When TS2 for Ge–Si bond cleavage in Ge(OH)F2-SiH3 (SiGe cluster model) by aqueous HF2⁻ (3 further explicit waters, etchant at 1 mol/L, associative path; at this point: Ge-F forms and H transfer) is calculated with B3LYP-D4/C-PCM, the internuclear distance of the scissile Ge–Si bond to the leaving group is 2.391 Å, the abs(ν_imag) is 86 cm-1, the internuclear distance of the nascent Ge–F bond is 2.234 Å and the angle between the forming bond and the leaving-group bond is 78 °.